DFT results

When Au2Cu5Si (No. 139) is calculated with r2SCAN meta-GGA, the interband contribution to ε2 at 0.5 eV is 84, the interband contribution to ε2 at 0.75 eV is 35, the interband contribution to ε2 at 1 eV is 23, the interband contribution to ε2 at 1.25 eV is 14, the interband contribution to ε2 at 1.5 eV is 15 and the interband contribution to ε2 at 2 eV is 11.
We ran r2SCAN+rVV10 on BiAu2Sr2 (No. 65) and found that its shear modulus is 23.1 GPa, its Young's modulus E is 60.1 GPa, its Poisson's ratio ν is 0.30, its volumetric mass density is 9.27 g/cm3, its bulk modulus under hydrostatic loading is 48.3 GPa and its elastic anisotropy (universal index) is 0.30.
We ran r2SCAN meta-GGA on Nb12TaSb3 (No. 47) and found that its optical reflectivity R at 450 nm is 56 %, its optical reflectivity R at 550 nm is 58 %, its optical reflectivity R at 633 nm is 59 % and its optical reflectivity R at 650 nm is 60 %.
We ran r2SCAN meta-GGA on BiIn2Pt9 (No. 123) and found that its incompressibility is 207 GPa.